AgGaS<sub>2</sub> (AGS) (space group Cc, #9) was studied in PET-OMAD-S (machine-learned potential), where its Hill-averaged shear modulus G<sub>H</sub> equals 20.49 GPa, its Hill-averaged Young's modulus equals 55.91 GPa, its isotropic Poisson ratio (VRH) equals 0.364, its longitudinal wave velocity of the polycrystalline aggregate equals 4.474 km/s, its polycrystalline transverse sound velocity equals 2.069 km/s and its Debye temperature Θ<sub>D</sub> from the average sound velocity equals 251.7 K. As measured, AgGaS2 (I-42d) has a shear modulus of 19 GPa, a Young's modulus of 52 GPa, a Poisson's ratio of 0.37 and a Debye temperature of 255 K (T → 0 K).

Zr<sub>3</sub>Mo<sub>2</sub> (space group R-3m, #166) was studied in PBEsol+DMFT, where its maximum long-time d-shell magnetic moment in the paramagnetic phase equals 0.088 μ_B, its largest instantaneous d-shell moment m<sub>inst</sub> equals 1.756 μ_B and its mass enhancement m*/m equals 1.046.